First-principles data

crystal  functional  valence offset (film less substrate) [eV]  conduction offset (film less substrate) [eV]
KMgF₃ (110) (Pm3̄m) on top of CeO₂ (110) (Fm3̄m)  r2SCAN+rVV10 with HSE06 band edges  -2.75  3.57
Li₂Te (111) (Fm3̄m) on top of B₆O (101̄1) (R3̄m), coincidence cell 2  r2SCAN+rVV10 with HSE06 band edges  0.0853  0.201